Simulation summary

GeHfS3 (#62)
functional: r²SCAN+rVV10 and r²SCAN
mean longitudinal polar phonon: 31 meV

HP-Bi2O3 (P31c)
functional: r²SCAN
mean longitudinal polar phonon: 49 meV

Au3O6Sc (#2)
functional: r²SCAN
mean longitudinal polar phonon: 47 meV

BiGaO3 (#8)
functional: r²SCAN
mean longitudinal polar phonon: 54 meV

AgInTe4Zn2 (#121)
functional: r²SCAN+rVV10 and r²SCAN
mean longitudinal polar phonon: 22 meV

BaZnO2 (barium zincate) (#152)
functional: r²SCAN
mean longitudinal polar phonon: 51 meV

ZnBe3Te4 (P-43m)
functional: r²SCAN
mean longitudinal polar phonon: 44 meV

Sr3P14 (P21/c)
functional: r²SCAN
mean longitudinal polar phonon: 15 meV

Al2CaMg2N4 (#8)
functional: r²SCAN
mean longitudinal polar phonon: 62 meV

BaGa2Se4 (#66)
functional: r²SCAN+rVV10 and r²SCAN
mean longitudinal polar phonon: 23 meV

Zn2Pt3O8 (C2/m)
functional: r²SCAN
mean longitudinal polar phonon: 46 meV

Zn2SnGeN4 (I-4)
functional: r²SCAN
mean longitudinal polar phonon: 78 meV

CdGaAsS (R3m)
functional: r²SCAN
mean longitudinal polar phonon: 35 meV

spinel MgSc2Te4
functional: r²SCAN+rVV10 and r²SCAN
mean longitudinal polar phonon: 30 meV

LaYGa2O6 (Pmc21)
functional: r²SCAN
mean longitudinal polar phonon: 70 meV

PSSb (#1)
functional: r²SCAN+rVV10 and r²SCAN
mean longitudinal polar phonon: 27 meV

B6Mg4O12Se (#217)
functional: r²SCAN
mean longitudinal polar phonon: 79 meV

rhombohedral ZIS
functional: r²SCAN+rVV10 and r²SCAN
mean longitudinal polar phonon: 33 meV

SrPd2S4 (P21/m)
functional: r²SCAN
mean longitudinal polar phonon: 14 meV

W3MoS8 (P-6m2)
functional: r²SCAN+rVV10 and r²SCAN
mean longitudinal polar phonon: 47 meV

ZnAs2 (zinc diarsenide) (#98)
functional: r²SCAN
mean longitudinal polar phonon: 19 meV

AlS5ScSr2 (#36)
functional: r²SCAN
mean longitudinal polar phonon: 34 meV

3R-zirconium dichloride
functional: r²SCAN+rVV10 and r²SCAN
mean longitudinal polar phonon: 35 meV

YAlCO (P63mc)
functional: r²SCAN
mean longitudinal polar phonon: 75 meV

CuIn5Te8 (#111)
functional: r²SCAN+rVV10 and r²SCAN
mean longitudinal polar phonon: 18 meV

Ag6ClF3Mo2O7 (#156)
functional: r²SCAN
mean longitudinal polar phonon: 32 meV

Au3Sb4Sm3 (#220)
functional: r²SCAN+rVV10 and r²SCAN
mean longitudinal polar phonon: 13 meV

SrAlSiH (P3m1)
functional: r²SCAN
mean longitudinal polar phonon: 48 meV

CuSe3SrY (#63)
functional: r²SCAN
mean longitudinal polar phonon: 24 meV

BiO4Zr (#2)
functional: r²SCAN
mean longitudinal polar phonon: 64 meV

AsBePSi (#9)
functional: r²SCAN
mean longitudinal polar phonon: 60 meV

Ag3NbSe2Te2 (#35)
functional: r²SCAN+rVV10 and r²SCAN
mean longitudinal polar phonon: 18 meV